DFT results

Crystal	Space group	System	Method	Remark	Result
SnVTi(001)	I4/mmm	7.1 Å thick layer	LDA	-	electronic DOS in a window of about ±0.2 eV centered on the Fermi energy 0.863 states/eV per atom
velikite (SnHgCu2S4)	-	vanadium-on-Sn substitution, on 1 of 4 sublattice sites	HSE06	doubtful: it includes the strain energy of another functional's geometry	substitution energy -1.24 eV